Computed values

Ag2Cr2PS6 in C2/m / r2SCAN / net magnetic moment 0.0 μB/atom
Mg3Hf2Ni2 in Cmmm / r2SCAN / quadrupole coupling size (Ni) 20.8 MHz / highest NQR line (Ni) 10.4 MHz
Y5Pd2Al4 in Pbam / r2SCAN / width of hyperbolic range 0.00 eV / mean interband ε2 from 800 to 2500 nm 35
Sc2CoGe3 in Cm / r2SCAN / electrons per atom (filled shells, Sc 3d) 1.9 / band centre from the Fermi level (filled shells, Sc 3d) -2.01 eV / electrons per atom (filled shells, Co 3d) 8.0 / band centre from the Fermi level (filled shells, Co 3d) -1.76 eV / electrons per atom (filled shells, Ge 4s) 1.4 / band centre from the Fermi level (filled shells, Ge 4s) -8.97 eV